{"formula": "otherwise H-covered Si(001)-2×1", "case": "band of the bend of GeH bonded to two Si (the lower in wavenumber of 2 such; one mode per cell) at the reacting site after the step Cl* + H* → HCl(g) (with both atoms from the first of two neighbouring top atoms that aren't dimerised (SiH-Cl and GeH-H); each site atom also has an outer H), 2.4 nm² cell", "xc": "rev-vdW-DF2", "remark": "the product may have lower forms", "harmonic wavenumber [cm-1]": 459}
{"formula": "amorphous InGaZnO₄ quenched at 3 K/ps", "case": "O atom (neighbours Ga at 1.82 Å (which has 4 O), Zn at 2.04 Å (4 O), In at 2.14 Å (6 O), Zn at 2.24 Å (4 O)), defect-free, quenched sample 3, 1 eV broadening, energy scale calibrated to ZnO's measured peak", "xc": "LAK with a full core hole on r2SCAN geometries", "remark": "such values missed their lab check; a learned potential made the glass", "onset energy of the oxygen K-edge NEXAFS spectrum at the 0.25 Mb level [eV]": 532.41, "normalized first moment of the O K-edge XAS spectrum over 528–548 eV [eV]": 538.53, "energy of the 1st of 2 peaks in the oxygen K-edge X-ray absorption spectrum [eV]": 534.5, "energy of the 2nd of 2 maxima in the oxygen K-edge X-ray absorption spectrum [eV]": 543.6}
{"formula": "the gas-phase dissociation In(O2CH)2⁻ → In(O2CH)⁻ + O2CH", "xc": "ωB97M-V//ωB97X-D3(BJ)", "remark": "not checked against measurements", "energy of dissociation at 0 K [eV]": 4.80}
{"formula": "CH₂C(O)CHCHC(CC)CC adsorbate on Ru(10-11)", "xc": "RPBE//rev-vdW-DF2", "remark": "the same calculation in rev-vdW-DF2 missed its lab check", "E_form (ref. CH₄(g), H₂O(g), H₂(g)) [eV]": 12.68}
{"formula": "reaction in which aqueous F⁻ cleaves the Si-H bond of SiHF₂-H", "case": "3 further explicit waters, etchant at 1 mol/L, associative path", "xc": "ωB97M-V/SMD//B3LYP-D4", "remark": "this method missed its lab check; no saddle was found, so a constrained structure stands in for it", "TS1 electronic energy relative to the free reactants (Si-F bond forms) [kJ mol⁻¹]": -19.8}
{"formula": "antipolar orthorhombic (Pbca) Hf₀.₅Zr₀.₅O₂ co-doped with 3.12 cat.% In and 3.12 cat.% Ta", "case": "stress-free, one quasi-random Hf15Zr15InTaO64 cell", "xc": "r2SCAN", "remark": "not checked against measurements", "energy relative to the polar o-phase (Pca2_1) [meV per formula unit]": -13.0}
{"formula": "gas-phase DEA pathway of SiH(NSi₂H₆) with SiH⁻ as the ionic fragment and NSi₂H₆ as the neutral fragment", "xc": "PBE0-D3(BJ)//ωB97X-D3(BJ)", "remark": "not checked against measurements", "thermodynamic threshold (T = 0 K) [eV]": 3.15}
{"formula": "bare a-HfO₂", "case": "reaction Hf(CH3COO)* + CH3COOH(g) → Hf(CH3COO)2* + H* (on O) at a top Hf atom (originally bonded to 5 O), 1.19 nm² cell", "xc": "rev-vdW-DF2//r2SCAN+rVV10", "remark": "not checked against measurements; a state may be metastable; one patch of a glass that a learned potential made", "reaction energy of the ligand uptake step [eV]": -1.58}
{"formula": "the gas-phase dissociation In(EtCp)Me2⁺ (rearranged) → In(EtCp)Me + CH3⁺", "xc": "ωB97M-V//ωB97X-D3(BJ)", "remark": "not checked against measurements", "energy of dissociation at 0 K [eV]": 5.19}
{"formula": "[MoO₃(C₂H₄NO₂)(H₂O)]⁻ in aqueous solution", "case": "octahedral, singlet, ligand bound by 1 amine N and 1 carboxyl O; ligand, in any protonation state: glycinate", "xc": "B3LYP-D4/C-PCM with 12 explicit outer waters", "dav(Mo–O_carboxyl) [angstrom]": 2.204, "average Mo–N(amine) bond length [angstrom]": 2.322, "average Mo=O bond length [angstrom]": 1.746, "mean Mo–O(aqua) distance [angstrom]": 2.318, "number of H-bonds donated by the solute to the outer waters": 3, "number of H-bonds accepted from outer-shell waters": 8}
{"formula": "hydroxylated wurtzite ZnO(0001), with 5.6 bridging OH per nm²", "case": "surface O atom (bonded to 3 Zn, and to Ga of the adsorbate; level with the adsorbate-free surface's top heavy atom) beside the adsorbed product of the step O-H* + GaEt3 → O-GaEt2* + C2H6, coverage 0.92 per nm²", "xc": "r2SCAN ΔSCF on r2SCAN+rVV10 geometries", "remark": "its lab check passed, but had no case like this; the slab has an unscreened polarization field; the product may have lower forms", "final-state contribution to the O 1s core-level shift relative to the substrate peak [eV]": 0.02}
{"formula": "an isolated pair of neutral Os and Au atoms", "case": "lowest electronic state found, relative to the separate atoms", "xc": "scalar-relativistic r2SCAN", "remark": "not checked against measurements", "energy relative to the separated atoms at R = 0.45 Å [eV]": 7873.7, "energy relative to the separated atoms at R = 0.5 Å [eV]": 5484.9, "energy relative to the separated atoms at R = 0.6 Å [eV]": 2810.3, "energy relative to the separated atoms at R = 0.7 Å [eV]": 1555.3, "energy relative to the separated atoms at R = 0.8 Å [eV]": 897.1, "energy relative to the separated atoms at R = 0.9 Å [eV]": 532.5}
{"formula": "Rh(111)/double-layer graphene coincidence interface containing Si", "case": "one solute atom per 0.81 nm², matched at 13:16 surface cells, rotated by 13.9°, graphene strained by -1.6% and -1.6%", "xc": "r2SCAN+rVV10", "remark": "not checked against measurements; an idealized interface, with no sites tried inside the graphene; the host has moments that may be an artifact", "ΔE_seg^s, bulk Rh substitutional site → Rh fracture surface (negative if segregation is favored) [eV]": -0.59}
{"formula": "low-density non-crystalline SiO₂", "case": "one Xe atom, at one cell's bottleneck, in a ring of 10 Si and 10 O atoms, centred 2.04 Å from the nearest atom of the undisturbed glass, closest contact Xe to O 2.93 Å", "xc": "transition-state theory on r2SCAN+rVV10", "remark": "not checked against measurements; the glass is a bond-switching model; uncertain by an order of magnitude or more; a real film may be far more permeable", "log10 P at 200 °C for that cell (dilute-gas permeability P in mol/(m·s·Pa))": -31.4, "log10 P at 400 °C for that cell (dilute-gas permeability P in mol/(m·s·Pa))": -26.3, "log10 P at 900 °C for that cell (dilute-gas permeability P in mol/(m·s·Pa))": -21.1}
{"formula": "rutile O₂Sn", "sg": "P4₂/mnm", "case": "boron hopping between interstitial positions, path: the lowest for long-range travel along one line, charge +3", "xc": "PBEsol", "remark": "not checked against measurements", "ΔP_min, lowest principal value of the transition-state elastic dipole tensor less the orientational average of the ground-state one (P > 0 for expansion) [eV]": -3.0, "middle eigenvalue of ΔP = P_saddle − ⟨P_ground state⟩, with ⟨ ⟩ the average over orientations (positive for lattice expansion) [eV]": -2.6, "highest principal value of the activation elastic dipole tensor (saddle point minus orientation-averaged ground state, positive for expansion) [eV]": 7.0}
{"formula": "hexagonal AlN", "sg": "P6₃mc", "case": "struck Al lattice atom, wurtzite structure, bonded to 4 N, 192-atom cell at 0 K, kicked along [-0.51 0.89 -0.38 -1], 42° from pointing at a bonded neighbour, on a line that passes 0.5 Å from the N atom 4.3 Å ahead, one trajectory after a recoil of 51.4 eV", "xc": "r2SCAN", "remark": "not checked against measurements", "E_stored (relaxed defect configuration) [eV]": 11.64}
{"formula": "β-N₄Si₃", "sg": "P6₃/m", "case": "carbon substitutional on silicon paired with a carbon substitutional on nitrogen, charge +2, spin 1/2, on the N site with 3 Si at a mean 1.73 Å, about Cs symmetry, nucleus: N with 1 C at 1.36 Å and 2 Si at 1.80 to 1.86 Å, 2.4 Å from the atom with the most spin, mean of 2 alike", "xc": "PBEsol on HSE06 geometries", "¹⁴N isotropic hyperfine coupling constant [MHz]": 11.1, "b(¹⁴N) in A∥ = a + 2b [MHz]": 1.27, "¹⁴N nuclear quadrupole coupling constant [MHz]": 2.27, "∫(ρ↑ − ρ↓) dV over the atom's Voronoi cell [electrons]": 0.023}
{"formula": "reaction Ru(acac)2(CO)2(g) + 8 AlH3(N(CH3)3)(g) → RuAl6(s) + 2 AlH2(acac)(g) + 8 N(CH3)3(g) + 2 CO(g) + 10 H2(g)", "case": "acac: acetylacetonate", "xc": "rev-vdW-DF2", "remark": "this method missed its lab check, putting depositions too far uphill", "E_elec(products) − E_elec(reactants) [eV]": -2.50, "free energy of reaction, ΔGr, at 200 °C and a partial pressure of 1 bar for each gas [eV]": -11.00, "free energy of reaction, ΔGr, at 300 °C and a partial pressure of 1 bar for each gas [eV]": -12.62, "free energy of reaction, ΔGr, at 400 °C and a partial pressure of 1 bar for each gas [eV]": -14.26}
{"formula": "amorphous Al2O3 with 7.2 OH per nm²", "case": "reaction O-H* + MoOCl4 → O-MoOCl3* + HCl at a full inhibitor layer of butylphosphonic acid (bound by BuPO3H2 + OH* → PC4H10O3* + H2O; 5.4 per nm²), less one molecule per cell,, 1.11 nm² cell, gas at 10 Pa", "xc": "transition-state theory on HSE06-D3(BJ)//r2SCAN+rVV10", "remark": "not checked against measurements; from a constrained structure, not a true saddle; one patch of a glass that a learned potential made; the reference layer relaxed to a lower form; the slab has a lower form; the true top may be higher; with estimated vibrations", "log10(k/s⁻¹) from the adsorbed state at 400 °C": -2.2}
{"formula": "wurtzite AlN with Sc on 50% of the cation sites", "case": "(0001) film at +1% biaxial strain, one quasi-random Al24Sc24N48 cell", "xc": "r2SCAN+rVV10", "remark": "not checked against measurements", "static relative permittivity εr normal to c at constant strain": 10.43, "κ33 (static, fixed strain)": 21.55}
{"formula": "tetragonal-phase WSi₂(110) / TiN(111) (Ti-terminated) coincidence interface containing interstitial O", "case": "one solute atom per 0.71 nm², matched at 4:9 surface cells, rotated by 0.2°, TiN strained by 1.2% and 0.4%", "xc": "r2SCAN", "remark": "not checked against measurements; an idealized interface, with no sites tried inside the TiN", "E_seg at the most stable site, relative to a bulk WSi₂ interstitial site (negative = bound) [eV]": -4.12}
{"formula": "the gas-phase dissociative electron attachment e⁻ + SnCl4(py) → SnCl3(py)⁻ (as loosely held pieces) + Cl", "case": "py: pyridine", "xc": "r2SCAN-D4//ωB97X-D3(BJ)", "remark": "not checked against measurements", "thermodynamic threshold (T = 0 K) [eV]": -0.19}
{"formula": "ionization of [Ta(H₃SiO₄)(OH)₄(H₂O)] in water to its conjugate base [TaO(H₃SiO₄)(OH)₃(H₂O)]⁻ and H⁺", "case": "ligand, in any protonation state: silicate", "xc": "ωB97M-V/SMD//B3LYP-D4 with no outer waters and a literature proton hydration energy", "remark": "this method missed its lab check; the method's mean absolute error on like measurements is 4.1 log units", "−log Ka at 25 °C": 4.8, "ΔrG° at 25 °C [kJ mol⁻¹]": 27.1}
{"formula": "gaseous CF2CFCF2", "case": "name: pentafluoroallyl radical", "xc": "ωB97M-V//ωB97X-D3(BJ)", "energy change on structural relaxation of the cation after vertical ionization [eV]": -0.42, "ΔE for anion relaxation from the neutral equilibrium structure [eV]": -1.26}